DFT results

compound	symmetry	functional	volume [Å³/atom]
RbPuTiCl₆	C2/c, No. 15	r2SCAN+U+rVV10	31.7
Fe₂CoSn	F4̄3m, No. 216	r2SCAN meta-GGA	13.3